Calculated properties

Si3GeC2 (Cc), +1.2% biaxial strain in the (001) plane
functional: DFT (r2SCAN)
calculated direct band gap: 0.461 eV

chloromagnesite (magnesium chloride), under 4 GPa
functional: GW (G0W0 from PBE)
calculated direct band gap: 8.205 eV
lab value: MgCl2 (R-3m) at ambient pressure: band gap = 9.2 eV